First-principles data

| crystal | case | method | remark | result |
|---|---|---|---|---|
| bare Si(001)-2×1 | band of the Ge-H stretch of GeH bonded to three Si (one mode per cell) at the reacting site after the step H2O(g) → OH* + H* (at the two atoms of one dimer (bare Si and bare Ge)), lateral cell size 2.4 nm² | rev-vdW-DF2 | not checked against measurements; the product may have lower forms | IR intensity per cell with the field normal to the surface 24 km/mol |
| (111) surface of TiN with every site of the next N layer taken by NH | band of the Mo-Cl stretch of Cl bonded to Mo (mixed with the antisymmetric Ti-N stretch of N bonded to Mo and three Ti; one mode per cell) at the reacting site after the step N-H* + MoO2Cl2 → N-MoO2Cl* + HCl, lateral cell size 0.9 nm² | rev-vdW-DF2 | not checked against measurements; an idealized termination; the product may have lower forms | IR intensity per cell with the field normal to the surface 7.8 km/mol |
| SiO$_2$(101) (α-cristobalite, 4.9 single silanols/nm²) | band of the Si-O stretch of OH bonded to Si (mixed with the motion of the slab's own bonds; the lower in wavenumber of 2 such; 2 modes per cell) at the reacting site after the step O-H* + SiMe2(NMe2)2 → O-SiMe2(NMe2)* + HNMe2, lateral cell size 1.6 nm² | DFT-PBEsol | not checked against measurements; the product may have lower forms; rough, from few k-points | sum of the two in-plane components of the infrared intensity per cell 270 km/mol |
| dimerized Ge(100)-(2×1) slab with one Ge–OH and one Ge–H bond per dimer (all Ge–OH on the same side of the row) | band of the rock of CH3 bonded to Si (mixed with the antisymmetric Si-C stretch of CH3 bonded to Si; the 2nd highest in wavenumber of 3 such; 2 modes per cell) at the reacting site after the step O-H* + SiMe3(NMe2) → O-SiMe3* + HNMe2, lateral cell size 1.3 nm² | DFT-PBEsol | not checked against measurements; the product may have lower forms | IR intensity per cell with the field normal to the surface 1.7 km/mol |
| β-Si$_3$N$_4$(0001) functionalized with NH$_2$ at 6.0/nm² and NH at 6.0/nm² | band of the Si-N stretch of NH2 bonded to Si (3 modes per cell) at the reacting site after the step N-H* + HfBr4 → N-HfBr3* + HBr, lateral cell size 1.5 nm² | DFT-PBEsol | not checked against measurements; the product may have lower forms; less sure, as it couples to atoms that were held | IR intensity per cell with the field normal to the surface 83 km/mol |
| amorphous InGaZnO$_4$ surface carrying 6.9 × 10¹⁴ OH/cm² | band of the O-H stretch of weakly hydrogen-bonded OH bonded to Ga and In (one mode per cell) at the reacting site after the step O-H* + O-SiMe2(NMe2)* → (O)2SiMe2* + HNMe2 (earlier: SiMe2(NMe2)2 binds at O-H and loses NMe2 as HNMe2), lateral cell size 1.2 nm² | DFT-PBEsol | not checked against measurements; one small patch, and a learned potential made the glass; the product may have lower forms; rough, from few k-points | sum of the two in-plane components of the infrared intensity per cell 400 km/mol |
| bare Mo(110) | band of the antisymmetric Mo-N stretch of N bonded to two C and two Mo (mixed with the skeletal bend at N bonded to two C and two Mo; one mode per cell) at the reacting site before the step NMe2* → MeN=CH2* + H* (earlier: NMe2 is adsorbed alone), 1.1 nm² cell | r2SCAN+rVV10 | not checked against measurements | IR intensity per cell with the field normal to the surface 0.0 km/mol |
| AlN(10-10), with one NH2 on each top Al and one H on each top N | band of the rock of CH3 bonded to C (mixed with the rock of CH3 bonded to N; the higher in wavenumber of 2 such; 2 modes per cell) at the reacting site after the step N-H* + Hf(NEtMe)4 → N-Hf(NEtMe)3* + HNEtMe, 0.9 nm² cell | rev-vdW-DF2 | not checked against measurements; the product may have lower forms | IR intensity per cell with the field normal to the surface 0.8 km/mol |
| amorphous HfO2 with 6.7 OH per nm² | band of the O-H stretch of OH bonded to two Hf (the higher in wavenumber of 2 such; one mode per cell) at the reacting site after the step O-HfCl3* + H2O → O-HfCl2(OH)* + HCl (earlier: HfCl4 binds at O-H and loses Cl as HCl), 1.2 nm² cell | DFT-PBEsol | not checked against measurements; one small patch, and a learned potential made the glass; the product may have lower forms; rough, from few k-points | sum of the two in-plane components of the infrared intensity per cell 120 km/mol |
| adsorbate-free Rh(111) | band of the C-H stretch of CH bonded to two C and Rh (the lower in wavenumber of 2 such; one mode per cell) at the reacting site after the step RuCp2 → Ru(C5H5)* + C5H5*, lateral cell size 1.0 nm² | rev-vdW-DF2 | not checked against measurements; the product may have lower forms | IR intensity per cell with the field normal to the surface 0.4 km/mol |
| Ru(0001) with 0.25 ML of O in hcp hollows, (2×2) | band of the Hf-Cl stretch of Cl bonded to Hf (one mode per cell) at the reacting site after the step HfCl4 → HfCl3* + Cl*, lateral cell size 1.0 nm² | r2SCAN+rVV10 | not checked against measurements; the product may have lower forms | IR intensity per cell with the field normal to the surface 39 km/mol |
| hydroxylated ($\bar{1}$11) surface of monoclinic ZrO$_2$ with 4.5 bridging OH groups per nm² | band of the bend of OH bonded to Hf and Zr (the higher in wavenumber of 2 such; one mode per cell) at the reacting site after the step O-H* + HfCl4 → O-HfCl3* + HCl, lateral cell size 1.3 nm² | rev-vdW-DF2 | not checked against measurements; the product may have lower forms | IR intensity per cell with the field normal to the surface 48 km/mol |
| Ir(111)-(2×2)-O (fcc hollow, 1/4 ML) | band of the antisymmetric C-H stretch of CH2 bonded to C and Ir (one mode per cell) at the reacting site after the step Ru(EtCp)2 → C14H17Ru* + H* (Ru(EtCp)2 dissociates at a C-H bond of an ethyl's CH3), lateral cell size 1.0 nm² | rev-vdW-DF2 | not checked against measurements; the product may have lower forms | IR intensity per cell with the field normal to the surface 1.2 km/mol |